Calculated properties

| Compound | Symmetry | Case | Method | Remark | Result |
|---|---|---|---|---|---|
| tetragonal Al₂CS | I-42d, no. 122 | Al-site Er | r2SCAN with HSE06 band edges | - | ZPL of the conduction-band-to-defect transition (initial charge state +1) 1.65 eV; lattice relaxation energy for electron capture by the +1 charge state 0.49 eV; average vibrational quantum for electron capture by a centre of charge +1 42 meV; Huang–Rhys factor S (lower bound, electron capture, q = +1) 11.9; classical ΔE_b for nonradiative electron capture at charge +1 0.67 eV; emission peak energy for radiative electron capture in charge state +1 1.15 eV |
| triclinic MgGe₂O₅ | P-1, no. 2 | Ge-site Al, site 1b at 0 0 0.5 | r2SCAN with HSE06 band edges | further charges may be stable | ZPL of the conduction-band-to-defect transition (initial charge state 0) 3.02 eV; lattice relaxation energy for electron capture by the 0 charge state 1.23 eV; average vibrational quantum for electron capture by a centre of charge 0 65 meV; Huang–Rhys factor S (lower bound, electron capture, q = 0) 18.9; classical ΔE_b for nonradiative electron capture at charge 0 0.65 eV; emission peak energy for radiative electron capture in charge state 0 1.79 eV |